Compound, Space group, Theory, Magnetic moment [μB per atom]
Hf3ON2, "R-3m, no. 166", r2SCAN, 0.0
K3O(NO2), "P-421m, no. 113", r2SCAN+rVV10, 0.0
HfCl, "R-3m, no. 166", rev-vdW-DF2, 0.0
Th2SnPo, "R3m, no. 160", r2SCAN, 0.0
SrMgC, Pnma, r2SCAN+rVV10, 0.0
Ge3TeI2Br2, "P-3m1, no. 164", r2SCAN+rVV10, 0.0
BaPtF6, "R-3, no. 148", r2SCAN, 0.0
Li3PdSi, "P63/mmc, no. 194", r2SCAN, 0.0
Ba2AlSbO6, "Fm-3m, no. 225", r2SCAN, 0.0
LaPd, "Cmcm, no. 63", r2SCAN, 0.0
LaInO3, R3c, HSE06, 0.0
stillwellite-type BaBPO5, -, r2SCAN, 0.0
K3Sn2O3Br, "P-3m1, no. 164", r2SCAN+rVV10, 0.0
Cu2ZnSiSe4, "Pmm2, no. 25", r2SCAN+rVV10, 0.0
CuAlSn2P4, "I-4, no. 82", HSE06, 0.0
Cs2Bi2Al2O7, P-3m1, HSE06, 0.0